First-principles data

Pca2_1 HfO2 (011) slab in vacuum (8 cation layers), polar axis c, bare, faces named by its polarization as cut by r²SCAN+rVV10 (remark: not checked against measurements; the film left that phase as it relaxed, and what it became depends on the search; the k-mesh can miss a band edge) → ionisation potential at the positive polar surface 6.15 eV, ionization energy of the negative polar surface 6.15 eV, electron affinity of the positive polar surface 1.75 eV, electron affinity of the negative polar surface 1.75 eV, computed bandgap energy (counting any surface states) 4.4 eV
isolated slab with 6 metal-atom layers built from bulk P21/c ZrO2 in the (100) orientation, at +3% biaxial strain, bare by one-shot HSE06 on r²SCAN+rVV10 orbitals and geometries (remark: not checked against measurements; the k-mesh can miss a band edge) → energy from the valence band maximum to the vacuum level (average of both surfaces) 8.32 eV, depth of the conduction band minimum below the vacuum level, averaged over both faces 3.29 eV, computed bandgap energy (counting any surface states) 5.0 eV
a free-standing (111) film of 5 cation layers cut from polar orthorhombic (Pca21) Hf0.5Zr0.5O2, polar axis c, Hf and Zr in alternate planes, with 6 H2O taken up on each face per 45 Å² cell by r²SCAN+rVV10 (remark: the same calculation in HSE06 missed its lab check; some molecules are loosely bound and turn easily; sensitive to the arrangement of H; the k-mesh can miss a band edge) → ionization energy from the bulk VBM at the positive polar surface 5.04 eV, bulk-based ionization potential (IP) of the negative polar face 7.80 eV